DFT results

According to SCAN+rVV10, rhombohedral aluminum carbide ((11-20) in-plane biaxial strain of -0.75%) has an E_strain of 1.437 meV per atom and an average in-plane normal stress (+ tensile, − compressive) of -2.977 GPa.
At the LDA (VWN) level, ZnRuGa (space group Pmmm) shows a DOS near E_F (about ±0.2 eV) of 0.499 states/eV per atom and a Fermi velocity averaged over the Fermi surface of 5.806 10⁵ m/s.
At the r2SCAN meta-GGA level, stannite copper zinc silicon selenide (remark: without LO-TO splitting) shows a highest-frequency Γ mode without LO–TO splitting of 403 1/cm.
According to PET-OMat-S (machine-learned potential), In2Al4N5P (space group P3m1) has a modulus of rigidity (Hill average) of 60.79 GPa, an aggregate Young's modulus Y (VRH) of 158.4 GPa, a C11 of 213.0 GPa, a C12 of 86.73 GPa, a C13 of 85.53 GPa and a C33 of 268.9 GPa.
At the r²SCAN+D3(BJ) level, In2TeMoO8 (space group Cmmm) shows a calculated minimum direct band gap of 0.378 eV.
According to r²SCAN+SOC, La2Rh2Ag (space group P2/m) (+2.4% (001) biaxial strain, out-of-plane dimension fixed) has a DOS near E_F (about ±0.2 eV) of 0.542 states/eV per atom.
At the r2SCAN meta-GGA level, LaScO2Te (space group I4mm) shows a lowest zone-centre optic mode frequency (negative when imaginary) of 66.83 1/cm.
According to rMS-RPBEl, NbAuAl2 (space group P4/mmm) has a V/N of 16.1 Å^3/atom.
At the MGGAC level, ZrCoZn (space group Imma) shows a DOS near E_F (about ±0.2 eV) of 1.018 states/eV per atom.
At the HSE06 hybrid DFT level, Ba2RhVO6 (space group Fm-3m) shows an enthalpy of formation of -2.29 eV/atom.
According to r2SCAN meta-GGA, ZrIrAgIn (space group F-43m) (on the lattice of ZrIrCuIn) (remark: without LO-TO splitting) has a highest-frequency Γ mode without LO–TO splitting of 202 1/cm.
At the HSE06 hybrid DFT level, Ga5PBi2Sb2 (space group R3m) (remark: doubtful: it includes the strain energy of another functional's geometry) shows an enthalpy of formation of -0.14 eV/atom.
According to WC, ordered Zn0.75Cd0.25O (space group Pmmm) has a DOS near E_F (about ±0.2 eV) of 0.058 states/eV per atom.
At the DFT-LDA level, Zr2CoSi2 (space group C2/m) (-0.8% uniaxial strain along [010]) shows a DOS near E_F (about ±0.2 eV) of 0.723 states/eV per atom.
At the r²SCAN+rVV10 level, Ge2LaNbO6 (space group R3) shows a density ρ of 5.591 g/cm3, a nearest-neighbor distance averaged over all atoms of 2.002 angstrom, a unit-cell edge length a of 5.899 angstrom, a length of lattice vector c of 13.99 angstrom and an average distance from the La site to its 6 nearest neighbors of 2.475 angstrom.
According to DFT-LDA, GeSi5 (space group P3m1) has an enthalpy of formation of 0.01 eV/atom.
According to DFT (PBEsol), YScCu (space group I4mm) has a ⟨ρλ⟩ (orientational average) of 14.08 10⁻¹⁶ Ω m², an in-plane ρ_0 × λ (⊥ c) of 10.49 10⁻¹⁶ Ω m², a ρλ along the c-axis of 44.37 10⁻¹⁶ Ω m², a Poisson's ratio (Hill) of 0.292, a polycrystalline P-wave velocity of 4.580 km/s and a shear sound speed (polycrystalline) of 2.483 km/s.
At the r²SCAN+D3(BJ)-ATM level, K2ScSbTe3S (space group Pm) (uniaxial [001] strain of +1.2%) shows a mean clamped-ion dielectric constant of 8.276 and a long-wavelength refractive index n_∞ averaged over polarisation directions of 2.877.
According to DFT (PBEsol), BeZn5S3Te3 (space group P3m1) has a K_0 of 62 GPa.
At the HISS+SOC level, CaCdF4 (space group P4/mmm) shows a calculated energy gap of 7.52 eV.
At the HSE06 hybrid DFT level, ZrPt2Ga (space group P63/mmc) shows a C33 of 328.9 GPa, a C44 of 52.63 GPa, a Poisson's ratio (Hill) of 0.344, a polycrystalline P-wave velocity of 4.617 km/s, a shear sound speed (polycrystalline) of 2.253 km/s and a θ_D from the mean sound velocity of 292.2 K.
According to r2SCAN meta-GGA, Ta2FeMo2Ni (space group C2/m) has a V/N of 14.7 Å^3/atom.
At the vdW-DF-cx level, CaAgGe (space group P63/mmc) (remark: doubtful) shows a DOS near E_F (about ±0.2 eV) of 0.519 states/eV per atom.
At the r²SCAN-L level, AuCuAg (space group P3m1) (remark: doubtful) shows a Fermi velocity averaged over the Fermi surface of 10.72 10⁵ m/s.